Relaxed structures from a DFT study of Cr on Ga's site in GaP (F-43m)

They can include metastable forms and reference structures, such as a clean host or a free molecule. Learned potentials proposed many of the starting structures, and made any amorphous part.

A periodic cell (CrGa127P128, charge +1, net moment 2 μB), relaxed in DD-r2SCAN (10.7% exact exchange):
256
Lattice="-10.888 10.888 10.888 10.888 -10.888 10.888 10.888 10.888 -10.888" pbc="T T T"
Ga 10.865 8.159 -8.158
Ga 8.158 10.865 -8.158
P 6.802 6.803 -6.803
P 12.249 6.81 -6.81
P 9.525 9.526 -6.796
P 6.81 12.25 -6.81
Ga 5.44 5.441 -5.441
Ga 10.882 5.445 -5.445
Ga 8.159 8.16 -5.436
Ga 5.445 10.882 -5.445
P 6.802 4.081 -4.081
P 12.248 4.086 -4.086
P 4.081 6.803 -4.081
P 9.525 6.804 -4.08
P 6.803 9.526 -4.08
P 4.086 12.249 -4.086
Ga 5.445 2.719 -2.719
Ga 10.886 2.724 -2.724
Ga 16.323 2.728 -2.728
Ga 2.718 5.446 -2.719
Ga 8.164 5.441 -2.719
Ga 13.607 5.447 -2.724
Ga 5.441 8.164 -2.719
Ga 10.886 8.165 -2.719
Ga 2.723 10.887 -2.724
Ga 8.165 10.887 -2.719
Ga 5.446 13.607 -2.724
Ga 2.728 16.324 -2.728
P 6.808 1.361 -1.361
P 12.247 1.362 -1.362
P 17.684 1.362 -1.362
P 4.077 4.078 -1.361
P 9.527 4.083 -1.361
P 14.968 4.084 -1.362
P 1.36 6.808 -1.361
P 6.801 6.802 -1.36
P 12.248 6.805 -1.36
P 4.082 9.528 -1.361
P 9.525 9.526 -1.36
P 1.362 12.248 -1.362
P 6.804 12.249 -1.36
P 4.084 14.968 -1.362
P 1.361 17.684 -1.362
P 1.342 1.342 -1.342
Cr -0.001 0 0
Ga 5.454 0 0
Ga 10.887 0 0
Ga 16.321 0 0
Ga 2.729 2.729 0.023
Ga 8.169 2.723 0.001
Ga 13.606 2.723 -0.001
Ga 5.442 5.443 0.006
Ga 10.887 5.444 0
Ga -0.001 5.454 0
Ga 2.722 8.169 0.001
Ga 8.164 8.164 0.001
Ga -0.001 10.888 0
Ga 5.443 10.888 0
Ga 2.722 13.607 -0.001
Ga -0.001 16.322 0
P 1.342 -1.343 1.343
P -1.343 1.342 1.343
P 6.808 -1.361 1.361
P 12.247 -1.362 1.362
P 17.684 -1.362 1.362
P 4.091 1.362 1.362
P 9.528 1.362 1.362
P 14.967 1.361 1.361
P 1.361 4.091 1.362
P 6.807 4.084 1.362
P 12.248 4.083 1.361
P -1.362 6.808 1.361
P 4.084 6.807 1.362
P 9.526 6.805 1.361
P 1.362 9.528 1.362
P 6.804 9.527 1.361
P -1.363 12.248 1.362
P 4.082 12.248 1.361
P 1.36 14.968 1.361
P -1.363 17.684 1.362
Ga 5.445 -2.719 2.719
Ga 10.886 -2.724 2.724
Ga 16.323 -2.729 2.729
Ga 2.729 0.023 2.73
Ga 8.169 0.001 2.723
Ga 13.606 -0.001 2.723
Ga 0.022 2.729 2.73
Ga 5.452 2.728 2.729
Ga 10.888 2.724 2.724
Ga 16.33 2.719 2.719
Ga -2.72 5.446 2.719
Ga 8.168 5.447 2.724
Ga 13.611 5.441 2.72
Ga 2.728 5.452 2.729
Ga 0.001 8.169 2.723
Ga 5.446 8.169 2.724
Ga 10.889 8.165 2.719
Ga -2.724 10.887 2.724
Ga 2.723 10.889 2.724
Ga 8.165 10.889 2.719
Ga -0.002 13.607 2.723
Ga 5.441 13.612 2.72
Ga -2.729 16.324 2.729
Ga 2.718 16.33 2.719
P 6.802 -4.081 4.081
P 12.248 -4.086 4.087
P 4.077 -1.362 4.078
P 9.527 -1.361 4.083
P 14.968 -1.362 4.084
P 1.361 1.362 4.092
P 6.807 1.362 4.084
P 12.248 1.361 4.083
P -1.362 4.077 4.078
P 4.084 4.085 4.085
P 9.527 4.086 4.087
P 14.973 4.081 4.081
P -4.082 6.803 4.081
P 1.361 6.807 4.084
P 6.806 6.807 4.086
P 12.249 6.804 4.081
P -1.362 9.528 4.083
P 4.086 9.527 4.087
P 9.526 9.527 4.08
P -4.087 12.249 4.087
P 1.36 12.248 4.083
P 6.803 12.25 4.081
P -1.363 14.968 4.084
P 4.081 14.973 4.081
Ga 5.44 -5.441 5.441
Ga 10.882 -5.445 5.446
Ga 2.718 -2.719 5.446
Ga 8.164 -2.719 5.441
Ga 13.607 -2.724 5.447
Ga 5.442 0.006 5.443
Ga 10.887 0 5.444
Ga -2.72 2.719 5.446
Ga 8.168 2.724 5.447
Ga 13.611 2.719 5.441
Ga -5.441 5.441 5.441
Ga 0.005 5.443 5.443
Ga 5.447 5.447 5.447
Ga 10.893 5.445 5.445
Ga -2.72 8.164 5.441
Ga 2.723 8.169 5.447
Ga 8.169 8.169 5.443
Ga -5.446 10.882 5.446
Ga -0.001 10.888 5.444
Ga 5.445 10.894 5.445
Ga -2.724 13.607 5.447
Ga 2.719 13.612 5.441
Ga -0.001 0 5.454
Ga 2.728 2.728 5.452
P 6.802 -6.803 6.803
P 12.249 -6.81 6.811
P 4.081 -4.081 6.803
P 9.525 -4.081 6.804
P 1.36 -1.361 6.809
P 6.801 -1.361 6.802
P 12.248 -1.36 6.805
P -1.362 1.361 6.809
P 4.084 1.362 6.808
P 9.526 1.36 6.805
P -4.082 4.081 6.803
P 1.361 4.084 6.808
P 6.806 4.085 6.807
P 12.249 4.08 6.804
P -6.804 6.803 6.803
P -1.361 6.802 6.802
P 4.085 6.807 6.807
P 9.526 6.81 6.811
P -4.081 9.526 6.804
P 1.36 9.527 6.805
P 6.81 9.526 6.811
P -6.811 12.25 6.811
P -1.361 12.249 6.805
P 4.08 12.25 6.804
Ga 10.865 -8.159 8.159
Ga 8.159 -5.436 8.16
Ga 5.441 -2.719 8.164
Ga 10.886 -2.719 8.165
Ga 2.722 0.001 8.169
Ga 8.164 0.001 8.164
Ga 0.001 2.723 8.169
Ga 5.446 2.724 8.169
Ga 10.889 2.719 8.165
Ga -2.72 5.441 8.164
Ga 2.723 5.447 8.169
Ga 8.169 5.442 8.169
Ga -5.436 8.16 8.16
Ga 0 8.164 8.164
Ga 5.442 8.169 8.169
Ga 10.91 8.159 8.159
Ga -8.159 10.865 8.159
Ga -2.719 10.887 8.165
Ga 2.718 10.889 8.165
Ga 8.158 10.911 8.159
P 9.525 -6.797 9.526
P 6.803 -4.081 9.526
P 4.082 -1.361 9.528
P 9.525 -1.36 9.526
P 1.362 1.362 9.528
P 6.804 1.36 9.527
P -1.362 4.083 9.528
P 4.086 4.086 9.528
P 9.526 4.08 9.527
P -4.081 6.804 9.526
P 1.36 6.805 9.527
P 6.81 6.81 9.527
P -6.797 9.526 9.526
P -1.36 9.526 9.526
P 4.079 9.527 9.527
P 9.545 9.545 9.546
Ga 8.158 -8.159 10.865
Ga 5.445 -5.445 10.883
Ga 2.723 -2.724 10.887
Ga 8.165 -2.719 10.887
Ga -0.001 0 10.888
Ga 5.443 0 10.888
Ga -2.724 2.724 10.887
Ga 2.723 2.724 10.889
Ga 8.165 2.719 10.889
Ga -5.446 5.445 10.883
Ga -0.001 5.444 10.888
Ga 5.445 5.445 10.894
Ga -8.159 8.159 10.865
Ga -2.719 8.165 10.887
Ga 2.718 8.165 10.889
Ga 8.158 8.159 10.911
P 6.81 -6.811 12.25
P 4.086 -4.086 12.249
P 1.362 -1.362 12.248
P 6.804 -1.36 12.249
P -1.363 1.362 12.248
P 4.082 1.361 12.249
P -4.087 4.086 12.249
P 1.36 4.083 12.249
P -6.811 6.81 12.25
P -1.361 6.805 12.249
P 6.803 4.08 12.25
P 4.08 6.804 12.25
Ga 5.446 -2.724 13.608
Ga 2.722 -0.001 13.607
Ga -0.002 2.723 13.607
Ga 5.441 2.719 13.612
Ga -2.724 5.447 13.608
Ga 2.719 5.441 13.612
P 4.084 -1.362 14.969
P 1.36 1.361 14.968
P -1.363 4.084 14.969
P 4.081 4.081 14.974
Ga 2.728 -2.728 16.324
Ga -0.001 0 16.322
Ga -2.729 2.728 16.324
Ga 2.718 2.719 16.331
P 1.361 -1.362 17.685
P -1.363 1.362 17.685

A periodic cell (CrGa127P128, net moment 3 μB), relaxed in DD-r2SCAN (10.7% exact exchange):
256
Lattice="-10.888 10.888 10.888 10.888 -10.888 10.888 10.888 10.888 -10.888" pbc="T T T"
P 9.525 9.525 -6.812
Ga 5.444 5.444 -5.443
Ga 8.166 8.167 -5.449
P 6.811 4.086 -4.085
P 12.248 4.088 -4.087
P 4.086 6.811 -4.085
P 9.529 6.808 -4.087
P 6.807 9.53 -4.087
P 4.087 12.248 -4.087
Ga 5.453 2.729 -2.722
Ga 10.888 2.726 -2.724
Ga 16.33 2.722 -2.72
Ga 8.171 5.448 -2.723
Ga 13.609 5.447 -2.725
Ga 2.728 5.453 -2.722
Ga 5.448 8.171 -2.723
Ga 10.889 8.168 -2.725
Ga 2.725 10.889 -2.724
Ga 8.168 10.89 -2.725
Ga 5.447 13.609 -2.725
Ga 2.721 16.33 -2.72
P 6.809 1.363 -1.361
P 12.248 1.364 -1.361
P 17.688 1.358 -1.359
P 4.124 4.124 -1.367
P 9.529 4.087 -1.361
P 14.969 4.085 -1.362
P 1.363 6.81 -1.361
P 6.822 6.822 -1.363
P 12.249 6.807 -1.362
P 4.086 9.53 -1.361
P 9.531 9.532 -1.363
P 1.363 12.248 -1.361
P 6.807 12.249 -1.362
P 4.084 14.969 -1.362
P 1.357 17.689 -1.359
P 1.434 1.435 -1.322
Ga 5.449 0.004 0.001
Ga 10.887 0 -0.001
Ga 8.169 2.725 0
Ga 13.608 2.725 0.001
Ga 2.784 2.785 0.009
Ga 0.004 5.449 0.001
Ga 10.889 5.447 0.002
Ga 5.47 5.47 0.003
Ga 2.725 8.169 0
Ga 8.176 8.176 0.003
Ga -0.001 10.888 -0.001
Ga 5.447 10.889 0.002
Ga 2.724 13.609 0.001
P 1.323 -1.323 1.327
P -1.324 1.323 1.327
P 6.807 -1.361 1.36
P 12.247 -1.362 1.361
P 4.096 1.373 1.361
P 9.528 1.362 1.361
P 14.968 1.361 1.36
P 1.372 4.097 1.361
P 6.812 4.089 1.363
P 12.249 4.086 1.364
P -1.362 6.807 1.36
P 4.089 6.812 1.363
P 9.53 6.809 1.365
P 1.361 9.528 1.361
P 6.809 9.531 1.365
P -1.362 12.248 1.361
P 4.086 12.249 1.364
P 1.361 14.969 1.36
Ga 5.441 -2.72 2.719
Ga 10.887 -2.723 2.722
Ga 16.322 -2.727 2.726
Ga 2.712 0.009 2.698
Ga 8.167 -0.001 2.721
Ga 13.608 0.001 2.721
Ga 19.062 -0.009 2.698
Ga 0.008 2.713 2.698
Ga 5.453 2.727 2.726
Ga 10.888 2.723 2.723
Ga 16.334 2.72 2.719
Ga -2.72 5.442 2.719
Ga 8.17 5.447 2.725
Ga 13.61 5.447 2.727
Ga 2.726 5.454 2.726
Ga -0.001 8.168 2.721
Ga 5.447 8.171 2.725
Ga 10.889 8.168 2.729
Ga -2.723 10.887 2.722
Ga 2.722 10.889 2.723
Ga 8.168 10.89 2.729
Ga 0 13.608 2.721
Ga 5.446 13.611 2.727
Ga -2.727 16.322 2.726
Ga 2.719 16.334 2.719
Ga -0.01 19.063 2.698
P 6.802 -4.082 4.082
P 12.247 -4.083 4.085
P 4.074 -1.355 4.068
P 9.527 -1.361 4.083
P 14.966 -1.36 4.084
P 1.362 1.362 4.075
P 6.809 1.36 4.084
P 12.248 1.361 4.083
P 17.701 1.355 4.068
P -1.356 4.075 4.068
P 4.084 4.085 4.082
P 9.528 4.083 4.085
P 14.973 4.082 4.082
P -4.083 6.802 4.082
P 1.36 6.809 4.084
P 6.805 6.806 4.085
P 12.25 6.808 4.092
P -1.362 9.527 4.083
P 4.082 9.528 4.085
P 9.528 9.529 4.091
P -4.083 12.248 4.085
P 1.361 12.249 4.083
P 6.808 12.25 4.092
P -1.361 14.967 4.084
P 4.081 14.974 4.082
P 1.355 17.701 4.068
Ga 5.443 -5.444 5.445
Ga 10.887 -5.442 5.447
Ga 2.718 -2.719 5.433
Ga 8.164 -2.721 5.443
Ga 13.608 -2.72 5.445
Ga -0.001 0 5.434
Ga 5.438 0 5.436
Ga 10.887 0 5.444
Ga 16.337 0 5.436
Ga -2.719 2.719 5.433
Ga 2.721 2.721 5.439
Ga 8.167 2.72 5.445
Ga 13.611 2.721 5.443
Ga -5.445 5.444 5.445
Ga 0 5.439 5.436
Ga 5.443 5.444 5.445
Ga 10.888 5.442 5.447
Ga -2.722 8.164 5.443
Ga 2.719 8.168 5.445
Ga 8.165 8.165 5.448
Ga -5.443 10.887 5.447
Ga -0.001 10.888 5.444
Ga 5.442 10.889 5.447
Ga -2.72 13.608 5.445
Ga 2.721 13.612 5.443
Ga -0.001 16.337 5.436
P 6.804 -6.805 6.809
P 12.254 -6.799 6.807
P 4.079 -4.08 6.799
P 9.525 -4.081 6.806
P 1.36 -1.36 6.799
P 6.8 -1.36 6.801
P 12.248 -1.36 6.806
P -1.361 1.36 6.799
P 4.079 1.358 6.801
P 9.527 1.36 6.806
P -4.08 4.08 6.799
P 1.358 4.08 6.801
P 6.801 4.077 6.803
P 12.25 4.081 6.806
P -6.805 6.805 6.809
P -1.361 6.8 6.801
P 4.076 6.802 6.803
P 9.521 6.799 6.807
P -4.082 9.525 6.806
P 1.359 9.527 6.806
P 6.799 9.522 6.807
P -1.36 12.249 6.806
P -6.8 12.254 6.807
P 4.081 12.251 6.806
Ga 10.904 -8.159 8.182
Ga 8.166 -5.442 8.168
Ga 5.44 -2.721 8.163
Ga 10.886 -2.72 8.167
Ga 2.719 -0.002 8.163
Ga 8.162 -0.001 8.164
Ga -0.003 2.72 8.163
Ga 5.439 2.717 8.165
Ga 10.888 2.72 8.167
Ga -2.722 5.441 8.163
Ga 2.716 5.44 8.165
Ga 8.159 5.435 8.166
Ga -5.443 8.166 8.168
Ga -0.001 8.162 8.164
Ga 5.434 8.159 8.166
Ga 10.871 8.159 8.182
Ga -8.159 10.905 8.181
Ga -2.721 10.887 8.167
Ga 2.719 10.889 8.167
Ga 8.158 10.871 8.182
P 9.53 -6.801 9.529
P 6.803 -4.081 9.526
P 4.08 -1.361 9.526
P 9.524 -1.36 9.527
P 1.356 1.356 9.525
P 6.801 1.358 9.527
P -1.362 4.081 9.526
P 4.065 4.066 9.525
P 9.524 4.078 9.527
P -4.082 6.803 9.526
P 1.358 6.801 9.527
P 6.763 6.764 9.521
P -6.801 9.53 9.529
P -1.361 9.524 9.527
P 4.078 9.525 9.527
P 9.453 9.453 9.566
Ga 8.177 -8.178 10.883
Ga 5.447 -5.448 10.887
Ga 2.722 -2.723 10.89
Ga 8.163 -2.721 10.889
Ga -0.001 0 10.891
Ga 5.44 -0.001 10.89
Ga -2.723 2.723 10.89
Ga 2.711 2.712 10.891
Ga 8.162 2.719 10.888
Ga -5.448 5.448 10.887
Ga -0.002 5.441 10.89
Ga 5.417 5.418 10.891
Ga 10.883 5.439 10.889
Ga 8.102 8.103 10.897
Ga -8.179 8.178 10.883
Ga -2.721 8.163 10.889
Ga 2.718 8.163 10.888
Ga 5.438 10.884 10.889
P 6.813 -6.813 12.246
P -6.814 6.813 12.246
P 9.514 6.791 12.249
P 6.791 9.515 12.249
P 4.085 -4.086 12.25
P 1.361 -1.362 12.252
P 6.801 -1.361 12.252
P -1.362 1.362 12.252
P 4.078 1.357 12.253
P -4.086 4.086 12.25
P 1.357 4.079 12.253
P 6.798 4.076 12.251
P -1.362 6.802 12.252
P 4.075 6.799 12.251
Ga 5.441 -2.723 13.615
Ga 2.719 -0.002 13.617
Ga -0.002 2.72 13.617
Ga 5.44 2.717 13.613
Ga -2.723 5.441 13.615
Ga 2.717 5.441 13.613
P 4.079 -1.362 14.98
P 1.359 1.359 14.979
P -1.363 4.08 14.98
P 4.082 4.082 14.973
P 6.803 6.803 14.97
Ga 2.715 -2.716 16.349
Ga -0.001 0 16.347
Ga -2.717 2.716 16.349
Ga 2.722 2.723 16.336
P 1.354 -1.355 17.72
P -1.355 1.355 17.72
Cr 0 0 21.653

A periodic cell (CrGa127P128, charge -1, net moment 4 μB), relaxed in DD-r2SCAN (10.7% exact exchange):
256
Lattice="-10.888 10.888 10.888 10.888 -10.888 10.888 10.888 10.888 -10.888" pbc="T T T"
P 12.21 9.475 -9.475
Ga 8.204 10.918 -8.17
Ga 10.9 8.128 -8.128
P 6.811 6.806 -6.806
P 12.252 6.769 -6.768
P 9.53 9.521 -6.798
P 6.809 12.249 -6.798
Ga 5.447 5.448 -5.448
Ga 10.889 5.421 -5.421
Ga 8.171 8.169 -5.442
Ga 13.611 8.159 -5.439
Ga 5.448 10.893 -5.443
P 6.801 4.082 -4.082
P 12.252 4.066 -4.066
P 4.086 6.811 -4.087
P 9.526 6.799 -4.077
P 6.806 9.528 -4.08
P 12.248 9.524 -4.08
P 4.083 12.248 -4.082
Ga 5.431 2.724 -2.723
Ga 10.887 2.711 -2.711
Ga 16.359 2.709 -2.709
Ga 8.163 5.442 -2.72
Ga 13.617 5.435 -2.716
Ga 5.445 8.169 -2.723
Ga 10.89 8.162 -2.721
Ga 8.168 10.889 -2.722
Ga 5.442 13.611 -2.719
P 6.788 1.359 -1.359
P 12.255 1.356 -1.356
P 17.732 1.355 -1.355
P 4.078 4.09 -1.361
P 9.522 4.077 -1.358
P 14.984 4.076 -1.359
P 6.804 6.806 -1.36
P 12.251 6.799 -1.359
P 4.081 9.528 -1.361
P 9.528 9.526 -1.361
P 6.805 12.249 -1.36
P 4.081 14.968 -1.36
Cr 0 0 0
Ga 5.412 0 0
Ga 10.887 0 0
Ga 16.363 0 0
Ga 2.683 2.717 -0.03
Ga 8.154 2.717 -0.001
Ga 13.621 2.717 0.002
Ga -0.001 5.443 0
Ga 5.438 5.445 -0.004
Ga 10.887 5.438 0
Ga 2.719 8.166 -0.001
Ga 8.166 8.165 -0.001
Ga 13.609 8.165 0.001
Ga -0.001 10.888 0
Ga 5.443 10.888 0
Ga 2.719 13.61 0.001
Ga -0.001 16.333 0
Ga 5.438 16.332 0.005
Ga 2.683 19.059 0.03
P 6.788 -1.359 1.359
P 12.255 -1.356 1.356
P 17.732 -1.355 1.355
P -1.323 1.413 1.413
P 4.042 1.355 1.355
P 9.52 1.356 1.356
P 14.986 1.359 1.359
P 1.357 4.09 1.367
P 6.791 4.076 1.359
P 12.253 4.077 1.358
P -1.361 6.808 1.364
P 4.081 6.808 1.361
P 9.524 6.799 1.36
P 1.359 9.527 1.363
P 6.805 9.527 1.36
P 12.247 9.526 1.361
P -1.36 12.249 1.363
P 4.081 12.248 1.361
P 1.36 14.968 1.364
P 6.804 14.97 1.36
P -1.358 17.686 1.367
P 4.078 17.686 1.361
Ga 5.431 -2.724 2.724
Ga 10.887 -2.711 2.711
Ga 16.359 -2.709 2.71
Ga 2.682 -0.03 2.718
Ga 8.154 -0.002 2.718
Ga 13.621 0.002 2.718
Ga 5.416 2.709 2.71
Ga 10.888 2.711 2.711
Ga 16.344 2.724 2.724
Ga -2.724 5.449 2.729
Ga 2.716 5.445 2.719
Ga 8.158 5.435 2.716
Ga 13.612 5.442 2.72
Ga -0.003 8.167 2.727
Ga 5.442 8.165 2.72
Ga 10.885 8.162 2.722
Ga -2.722 10.889 2.723
Ga 2.721 10.887 2.723
Ga 8.168 10.887 2.722
Ga 0.002 13.609 2.727
Ga 5.445 13.607 2.723
Ga -2.717 16.33 2.719
Ga 2.723 16.327 2.729
Ga -0.013 2.76 2.76
P 6.801 -4.082 4.082
P 12.252 -4.066 4.066
P 4.078 -1.361 4.09
P 9.522 -1.358 4.078
P 14.984 -1.359 4.076
P 1.357 1.367 4.09
P 6.791 1.359 4.076
P 12.253 1.358 4.078
P -1.365 4.119 4.12
P 4.076 4.082 4.082
P 9.522 4.066 4.066
P 14.974 4.082 4.082
P -4.087 6.811 4.088
P 1.361 6.81 4.089
P 6.801 6.801 4.077
P 12.249 6.799 4.078
P -1.364 9.529 4.089
P 4.083 9.528 4.082
P 9.527 9.524 4.081
P -4.084 12.248 4.082
P 1.363 12.247 4.089
P 6.806 12.248 4.081
P -1.362 14.966 4.089
P 4.086 14.965 4.088
Ga 5.447 -5.448 5.448
Ga 10.889 -5.421 5.422
Ga 8.163 -2.72 5.442
Ga 13.617 -2.716 5.435
Ga -0.001 0 5.443
Ga 5.438 -0.005 5.445
Ga 10.887 0 5.438
Ga -2.724 2.729 5.449
Ga 2.716 2.719 5.446
Ga 8.158 2.716 5.435
Ga 13.612 2.72 5.442
Ga -5.448 5.448 5.448
Ga 5.44 5.44 5.44
Ga 10.886 5.421 5.422
Ga 2.724 8.168 5.447
Ga 8.164 8.159 5.44
Ga 13.604 8.169 5.443
Ga 5.449 10.883 5.444
Ga -2.725 13.608 5.447
Ga -0.002 5.467 5.467
Ga -2.73 8.172 5.453
Ga -0.001 10.888 5.45
Ga 2.729 13.604 5.453
P 6.811 -6.806 6.806
P 12.252 -6.769 6.769
P 4.086 -4.087 6.811
P 9.526 -4.078 6.799
P 6.804 -1.36 6.806
P 12.251 -1.359 6.799
P -1.362 1.364 6.808
P 4.081 1.36 6.808
P 9.524 1.359 6.799
P -4.087 4.087 6.811
P 1.361 4.089 6.811
P 6.801 4.077 6.801
P 12.249 4.078 6.799
P -1.366 6.822 6.822
P 4.086 6.806 6.806
P 9.523 6.769 6.769
P 14.964 6.806 6.806
P -4.097 9.529 6.812
P 1.365 9.53 6.811
P 6.809 9.527 6.799
P 12.245 9.521 6.798
P -1.366 12.246 6.811
P 4.096 12.247 6.812
Ga 10.9 -8.128 8.128
Ga 10.875 8.128 8.128
Ga 8.171 -5.443 8.169
Ga 13.611 -5.439 8.159
Ga 5.445 -2.723 8.169
Ga 10.89 -2.721 8.162
Ga 2.719 -0.001 8.166
Ga 8.166 -0.001 8.165
Ga 13.609 0.001 8.165
Ga -0.003 2.726 8.167
Ga 5.442 2.719 8.165
Ga 10.885 2.721 8.162
Ga 2.724 5.446 8.168
Ga 8.164 5.439 8.159
Ga 13.604 5.443 8.169
Ga -2.73 5.453 8.172
Ga -5.472 8.179 8.179
Ga 0 8.177 8.177
Ga 5.456 8.164 8.165
Ga -2.734 10.89 8.171
Ga 2.733 10.886 8.171
Ga 8.204 10.858 8.171
P 12.21 -9.475 9.475
P 9.53 -6.798 9.521
P 6.806 -4.08 9.528
P 12.248 -4.08 9.525
P 4.081 -1.361 9.528
P 9.528 -1.361 9.526
P 1.359 1.362 9.527
P 6.805 1.36 9.527
P 12.247 1.361 9.526
P -1.364 4.089 9.529
P 4.083 4.082 9.528
P 9.526 4.08 9.525
P -4.097 6.812 9.529
P 1.365 6.811 9.53
P 6.809 6.798 9.527
P 12.245 6.798 9.521
P -6.846 9.533 9.533
P -1.368 9.532 9.532
P 4.098 9.529 9.529
P 9.565 9.475 9.476
Ga 8.204 -8.171 10.918
Ga 5.449 -5.444 10.893
Ga 8.168 -2.722 10.889
Ga -0.001 0 10.888
Ga 5.443 0 10.888
Ga -2.722 2.723 10.889
Ga 2.721 2.723 10.887
Ga 8.168 2.722 10.887
Ga 5.449 5.443 10.884
Ga -0.001 5.45 10.888
Ga -2.734 8.171 10.89
Ga 2.733 8.171 10.887
Ga 8.204 8.171 10.858
P 6.809 -6.798 12.249
P 4.083 -4.082 12.248
P 6.805 -1.36 12.249
P -1.36 1.362 12.249
P 4.081 1.361 12.248
P 1.363 4.089 12.248
P 6.806 4.08 12.249
P -1.366 6.811 12.246
P 4.096 6.812 12.247
Ga 5.442 -2.719 13.611
Ga 2.719 0.001 13.61
Ga 0.002 2.726 13.61
Ga 5.445 2.723 13.608
Ga -2.725 5.446 13.608
Ga 2.729 5.453 13.604
P 4.081 -1.36 14.969
P 1.36 1.364 14.969
P -1.362 4.089 14.966
P 4.086 4.087 14.965
Ga -0.001 0 16.333
Ga 5.438 0.005 16.332
Ga -2.717 2.719 16.331
Ga 2.723 2.729 16.328
P -1.358 1.367 17.686
P 4.078 1.361 17.686
Ga 2.683 0.03 19.059
